Calculated properties

Formula & Symmetry & Functional & Result \\
\hline
antimony(III) oxide fluoride & P21/m, No. 11 & HSE06 hybrid DFT & theoretical band gap 4.39 eV \\
K2NiBrCl4 & P4/mmm, No. 123 & r²SCAN+U+rVV10 & density 2.68 g/cm³ \\
Li5InO4 & C2 & r2SCAN meta-GGA & density 3.63 g/cm³; cohesive energy 4.07 eV/atom \\
K2NbI4F2 & I4/mmm & r²SCAN+rVV10 & largest atomic moment 0.39 μB; magnetisation 0.00 T; lead of parallel spins over the best other order -7 meV per magnetic atom \\